Computed values

HSE06 hybrid DFT predicts that the F_O–Al_Si complex in zircon-type HfSiO4 (charge +1, spin 1/2, about C1 symmetry, nucleus: O with 1 Si at 1.63 Å and 2 Hf at 2.13 to 2.27 Å, 2.77 Å from the atom with the most spin) has an oxygen-17 hyperfine interaction tensor eigenvalue closest to zero of 0.84 MHz, an intermediate-magnitude principal value of the ¹⁷O hyperfine tensor of 1.00 MHz, a largest-magnitude principal value of the ¹⁷O hyperfine tensor of -13.6 MHz and a core-polarization contribution to the ¹⁷O isotropic hyperfine coupling constant of 3.81 MHz.

LAK on r2SCAN geometries predicts that a Ga atom (bonded to 4 O; 2.15 Å from the defect) at an O vacancy (charge 0; the missing O was bonded to 3 Ga; nearest metals Ga at 1.5 Å, Ga at 1.6 Å, Ga at 2.1 Å, Ga at 3.6 Å and Ga at 3.7 Å) in a-GaZnO (Ga:Zn = 5:1) (remark: such values missed their lab check; a learned potential made the glass) has a C_Q (e²qQ/h) of ⁷¹Ga of 39.3 MHz.

r2SCAN+rVV10 gives a lone Ir adatom at a step of Ag(100) whose edge runs along a close-packed row (remark: the adatom is metastable, as it's lower once it enters or rearranges the surface) a closest Ag contact distance at the base of the step of 2.62 Å, a Bader partial charge at the base of the step of -0.40 e and an unsigned Hirshfeld atomic spin moment at the foot of the step of 0.67 μB.

r2SCAN+rVV10 predicts that a loss peak (mostly the O-H stretch of weakly hydrogen-bonded OH bonded to Ga) in the infrared difference spectrum (after less before, reacting groups only, field normal to the surface, 20 cm-1 line width) of the step O-SiH2(NHtBu)* + H2O → O-SiH2(OH)* + tBuNH2 (earlier: SiH2(NHtBu)2 binds at O-H and loses NHtBu as tBuNH2) on a-InGaZnO4 with 6.9 surface OH sites per nm² (lateral cell size 1.2 nm²) (remark: such values missed their lab check in r2SCAN+rVV10; one small patch, and a learned potential made the glass; the product may have lower forms) has a harm. freq. of 3817 cm^-1.

HSE06 hybrid DFT gives K_Ga in wurtzite GaN in P6_3mc, no. 186 (charge +1, spin 3/2, about Cs symmetry, nucleus: N with 3 Ga at 1.94 to 1.96 Å and 1 K at 2.36 Å, with the most spin, mean of 3 alike) (remark: a state with opposed spins is lower; the ground state is unsure) a p-projected spin magnetization within the atom's PAW sphere of 0.544 electrons.

RPBE//rev-vdW-DF2 gives HF adsorbed on Al-terminated RuAl(100) precovered with 14.9 F per nm² (simulation cell of 1.07 nm² in the surface plane) (remark: the same calculation in rev-vdW-DF2 missed its lab check on clean surfaces; the surface itself rearranges) a ΔE_ads (negative for stable adsorption) of -0.17 eV.

binary-encounter-Bethe (BEB) theory on G0W0 levels//ωB97X-D3(BJ) gives gaseous MnI(CO)4 (name: tetracarbonyliodomanganese) (remark: not checked against measurements) a total ionisation cross section σ_ion for 10 eV electrons of 0.443 Å², a total ionisation cross section σ_ion for 12 eV electrons of 1.69 Å², a total ionisation cross section σ_ion for 15 eV electrons of 3.42 Å², a total ionisation cross section σ_ion for 20 eV electrons of 6.88 Å², a total ionisation cross section σ_ion for 30 eV electrons of 13.0 Å² and a total ionisation cross section σ_ion for 50 eV electrons of 18.5 Å².

B3LYP-D4/C-PCM predicts that the first transition state in the aqueous cleavage of the Si-Si bond of Si(OH)3-SiH2PH2 (a cluster model of phosphorus-doped silicon) by OH⁻ (3 further explicit waters, etchant at 1 mol/L, associative path; at this point: Si-O forms and H transfer) has a Si(central)–Si(leaving) bond length of 2.335 Å, an abs(ν_imag) of 105 cm^-1, an interatomic distance r(Si-O) for the developing bond of 2.500 Å and an angle between the forming bond and the leaving-group bond of 78 °.

r2SCAN meta-GGA gives an In atom (neighbours O at 2.04, 2.04, 2.10, 2.20 and 2.59 Å; nearest metal Zn at 3.00 Å; 2.74 Å from the defect) at an O vacancy (charge +2; the missing O was bonded to 4 In; nearest metals In at 2.6 Å, In at 2.7 Å, In at 2.7 Å, In at 2.8 Å and Zn at 3.4 Å) in a-InZnO (In:Zn = 1:1) (remark: not checked against measurements; a learned potential made the glass; includes a lasting rearrangement of the glass; without the cell's charged background, about 0.2 eV higher per unit of positive charge; with the core hole its sign may differ) an In 1s binding energy shift in the initial-state approximation, relative to the In mean in the pristine film of 0.48 eV and an initial-state ΔBE(In 1s) vs. the same atom without the defect of 0.49 eV.

rev-vdW-DF2 predicts that an ordered monolayer of the phosphonic acid C8H19O3P (R-PO(OH)2 → RPO3H* + ½ H2, R = octyl) on bare WC(0001), ending in W (areal density 3.42 nm⁻², 1-molecule supercell) (remark: this kind of calculation missed its lab check) has a film thickness from the topmost atom of the uncoated substrate to the topmost atom of the monolayer, ignoring hydrogen of 9.5 Å.

r2SCAN meta-GGA gives a Ga atom (bonded to 4 O; 3.34 Å from the defect) at an O vacancy with one H 2.6 Å away (charge -1; as H on metal; the missing O was bonded to 3 Ga; the metals nearest to the vacant site are Ga at 1.4 Å, Ga at 1.6 Å, Ga at 2.2 Å, Ga at 3.4 Å and Zn at 3.4 Å) in amorphous Ga-Zn oxide (Ga:Zn = 2:1) (remark: such values missed their lab check; a learned potential made the glass; metals trap two of the electrons) a C_Q (e²qQ/h) of ⁷¹Ga of -24.0 MHz and a ηQ of 0.81.

TASK predicts that a vacant oxygen site near the boundary between (11-20)-oriented ZnO and its amorphous Al2O3 overlayer (2.3 Å from the interface 1 plane, in ZnO, coordinated to 4 Zn) (remark: one site in one model; the same calculation in HSE06 missed its lab check) has a Hubbard U of the defect level, U_eff, with q = +1 as the middle charge state of -0.65 eV.

transition-state theory with Eckart tunneling on r2SCAN-D4//ωB97X-D3(BJ) predicts that the gas-phase ligand exchange Ni(CH2CHCH2)Cp + SiH(CH3)3 → NiHCp + Si(CH2CHCH2)(CH3)3 (remark: not checked against measurements; part of the path wasn't followed, so the barrier may be higher; needs a change of spin, so may be far slower) has a log10 k (k in cm³ molecule⁻¹ s⁻¹, 100 °C, singlet path, high-pressure limit) of -31.8, a log10 k (k in cm³ molecule⁻¹ s⁻¹, 200 °C, singlet path, high-pressure limit) of -28.3, a log10 k (k in cm³ molecule⁻¹ s⁻¹, 300 °C, singlet path, high-pressure limit) of -26.0 and a log10 k (k in cm³ molecule⁻¹ s⁻¹, 400 °C, singlet path, high-pressure limit) of -24.3.

r2SCAN+rVV10 predicts that one He atom in amorphous GeO2 (at one cell's bottleneck, in a ring of 8 Ge and 8 O atoms, centred 1.98 Å from the nearest atom of the undisturbed glass, closest contact He to O 2.28 Å) (remark: a learned potential made the glass) has a hopping distance for the barrier crossing of 5.1 Å, a largest net host-atom displacement for the hop across the barrier of 0.1 Å, a single-hop migration barrier from the shallower site (coarser settings) of 0.31 eV and a hopping barrier for that one jump from its deeper minimum, using coarser settings of 0.46 eV.

HSE06 on r2SCAN+rVV10 geometries predicts that a 180°-twisted heterobilayer of MgBr2 atop SnSe2 with the stacking sequence AbC BaC (anion positions in capital letters, lowest plane first, strained to remove the lattice mismatch) (remark: not checked against measurements) has a calculated band-gap energy of 1.47 eV.

PBEsol on r2SCAN+rVV10 geometries gives perovskite BaTiO3 with 1 Y for Ba and 1 Al for Ti in 8 formula units (one quasi-random cell, stress-free, space group Cm, pseudocubic axes a ≤ b ≤ c) (remark: not checked against measurements) an average BEC of Ba along a of 2.79 e, a mean barium dynamical effective charge along the b axis of 2.79 e, a site-averaged BEC of Ba along c of 2.83 e, an average BEC of Y along a of 4.02 e, a mean yttrium dynamical effective charge along the b axis of 4.02 e and a site-averaged BEC of Y along c of 3.85 e.

r2SCAN ΔSCF on r2SCAN+rVV10 geometries gives a Ge atom (in GeH2; bonded to 2 H, and to 2 O of the surface) of the adsorbed product of the step O-H* + O-GeH3* → (O)2GeH2* + H2 (earlier: Ge2H6 binds at O-H and loses GeH3 as GeH4; GeH3 = germyl) on amorphous SiO2 with 4.1 OH per nm² (coverage 0.69 per nm²) (remark: its lab check passed, but had no case like this; one small patch, and a learned potential made the glass; the surface is metastable, as it has a lower form; a 3p hole stands in for the 3d one; the product may have lower forms) a Ge 3d5/2 core-level binding energy (CLBE, from the surface's pre-adsorption vacuum level, aligned to one measured peak) of 37.83 eV.

r2SCAN meta-GGA gives grain boundary diffusion of Th along the Σ3(112)[1-10] symmetric tilt boundary of fcc Ir (remark: this method missed its lab check) a segregation energy relative to the most stable site in bulk Ir (negative = favourable) of -2.19 eV.

r2SCAN+rVV10 predicts that the reaction B-O + HCl → B-Cl + H-O of one molecule with one B-O bond in BSG (Si30B8O72, B:Si = 4:15) (single site picked for low TS energy, d(B–O) = 1.37 Å, attacked B coordination 3 O, leaving O coordination 1 B + 1 Si, ∠B–O–Si = 130°) (remark: the glass is a bond-switching model; the attacked bond doesn't fully break) has a ΔE_ZPE at the TS (vs. free gas + empty glass) of 0.01 eV and a ZPVE contribution to the reaction energy ΔEr (w.r.t. the gas-phase reactant and guest-free glass) of 0.11 eV.

B3LYP-D4/C-PCM predicts that the solute Sn(CH3)2(OH)-OSn(OH)2CH3 in liquid H2O (unreacted, with the bond to be attacked shown as a dash) has a Sn–O distance to the leaving group of 2.024 Å.

LAK ΔSCF on r2SCAN geometries gives an O atom (neighbours Ga at 1.88 Å (which has 4 O), Ga at 2.01 Å (5 O), In at 2.13 Å (5 O), In at 2.45 Å (5 O); 3.39 Å from the defect) at an O vacancy (charge 0; the missing O was bonded to 1 In, 1 Ga and 2 Zn; nearest metals In at 1.7 Å, Zn at 1.9 Å, Zn at 2.2 Å, Ga at 2.6 Å and In at 3.6 Å) in amorphous phase of In-Ga-Zn-O with 3:2:1 cation stoichiometry (remark: not checked against measurements; a learned potential made the glass; includes a lasting rearrangement of the glass) an O 1s core-level binding energy shift relative to the O average in the defect-free film of 0.83 eV.

r2SCAN meta-GGA gives an O atom (bonded to 3 In; to 4 In without the defect; 2.35 Å from the defect) at an O vacancy (charge +2; the missing O was bonded to 4 In; nearest metals In at 2.0 Å, In at 2.6 Å, In at 2.6 Å, In at 2.7 Å and In at 3.6 Å) in amorphous phase of In-Ga-Zn-O with 4:1:1 cation stoichiometry (remark: not checked against measurements; a learned potential made the glass; includes a lasting rearrangement of the glass; without the cell's charged background, about 0.2 eV higher per unit of positive charge; with the core hole its sign may differ) an O 1s binding energy shift in the initial-state approximation, relative to the O mean in the pristine film of 0.07 eV and an initial-state ΔBE(O 1s) vs. the same atom without the defect of -0.03 eV.

HSE06-D3(BJ) on r2SCAN+rVV10 geometries gives a bilayer of GaSe-type Ga2SSe (S-Ga-Ga-Se from the bottom) in AbbA AccA stacking (stacking written from the bottom layer up, anion sites capitalized) (remark: not checked against measurements; sensitive to the layer spacing, which this method didn't relax) an E_rel vs. AbbA BaaB stacking of 94.91 meV per unit cell.

GGA-PBEsol gives the band of the antisymmetric Mo-N stretch of N bonded to two C and two Mo (mixed with the skeletal bend at N bonded to two C and two Mo; one mode per cell) at the reacting site before the step NMe2* + H* → HNMe2 (earlier: HNMe2 dissociates at a bond to H) on bare Mo(110) surface (lateral cell size 1.1 nm²) (remark: not checked against measurements) an IIR per cell (E ⊥ surface) of 0.0 km/mol.